First-principles data

| Formula | Symmetry | Functional | Remark | Result |
|---|---|---|---|---|
| BaHf0.25Sn0.75O3/BaZrO3 on BaSnO3(001) | - | a dielectric-dependent hybrid with spin–orbit coupling | - | valence band offset Ev(BaHf0.25Sn0.75O3) − Ev(BaZrO3) -0.129 eV; calculated bandgap of BaHf0.25Sn0.75O3 4.58 eV; calculated bandgap of BaZrO3 5.26 eV |
| I-4 Ti3Ge(110) on Fm-3m Cu(110) | - | r2SCAN+rVV10 | - | work per unit area to separate the interface into two free surfaces 3.15 J/m2; shortest distance across the interface 2.44 angstrom; work function of Ti3Ge minus that of Cu -0.850 eV |
| Ba–CdSe(0001) interface | - | r2SCAN with HSE06 band edges | this method failed a lab check: a barrier's change between two contacts on one III–V crystal; this method failed a lab check: a barrier's change between two nitrides or other such compounds on Si or Ge | ΦBn -0.444 eV; ΦBp 1.86 eV |
| monoclinic Cu2In5Sc4 | P2/m | r2SCAN | - | formation enthalpy -0.4 eV per atom |
| orthorhombic Sr3P4(010) covered by hexagonal AlB2(10-12) | - | r2SCAN+rVV10 | - | shortest distance across the interface 1.92 angstrom; interface dipole potential step ΔV 1.73 eV |
| P42/mnm RuO2(101) on P6/mmm ThIr5(0001), fit 2 | - | r2SCAN+rVV10 | - | work per unit area to separate the interface into two free surfaces 3.37 J/m2; shortest distance across the interface 1.94 angstrom; work function of RuO2 minus that of ThIr5 0.612 eV |
| Fd-3m LaRh2(110) on Cmc21 HfGeTe4(010) | - | r2SCAN+rVV10 with HSE06 band edges | this method failed a lab check: a barrier's change between two metals on one substrate | ΦBn 0.238 eV; ΦBp 0.414 eV |
| orthorhombic PtSi(011)/palmierite-type Ba3V2O8(0001) interface | - | r2SCAN+rVV10 with HSE06 band edges | this method failed a lab check: a barrier's change between two metals on one substrate | ΦBn 1.01 eV; ΦBp 4.34 eV |
| hexagonal ZnO(10-10) covered by trigonal CaCd2P2(10-11) | - | r2SCAN+rVV10 | - | work per unit area to separate the interface into two free surfaces 1.09 J/m2; shortest distance across the interface 2.28 angstrom; interface dipole potential step ΔV -0.567 eV |
| ZrGe2 on AlGaAs2(001) | - | r2SCAN | - | γ_int 0.184 J/m2 |
| monoclinic BiVO4(010) covered by tetragonal BiOF(001) | - | r2SCAN+rVV10 | - | work per unit area to separate the interface into two free surfaces 0.624 J/m2; shortest distance across the interface 2.75 angstrom; interface dipole potential step ΔV -0.496 eV |
| Os(0001) deposited on KBr(110) | - | r2SCAN+rVV10 | this method failed a lab check: a work of adhesion's change between two substrates | reversible work per unit area to separate the interface into two free surfaces 0.570 J/m2; Wad (capped at 2γ_metal) 0.567 J/m2; Young–Dupré contact angle 148 degrees |